Task: estimate the r²SCAN result for CaAg2GeSi (I4mm).
Answer: E_form -0.31 eV per atom

Task: estimate the r²SCAN+U result for C2EuMnO6 (#148).
Answer: E_form -2.15 eV per atom